1. otherwise H-terminated Si(110), reaction Ge2H6(g) → GeH3* + GeH3* (dissociative adsorption) at two bonded surface atoms (bare Ge and bare Ge), 1.25 nm² simulation cell: RPBE//r²SCAN+rVV10 (remark: r2SCAN+rVV10 missed its lab check on barriers) activation barrier from the adsorbed state 0.84 eV, ΔE‡ measured from the infinitely separated reactants 1.06 eV, effective energy barrier (largest climb from any state to any later state on the path) 1.06 eV
2. a-SiO2 with 4.1 F/nm², reaction F* + BuSH → SBu* + HF (BuSH = butanethiol), 1.45 nm² periodic slab model: optB88-vdW//r²SCAN+rVV10 (remark: r2SCAN+rVV10 missed its lab check on barriers; one patch of a glass that a learned potential made; the slab has a lower form) Ea from the adsorbed state 1.81 eV, transition-state level, with the zero of energy at the separated reactants 0.95 eV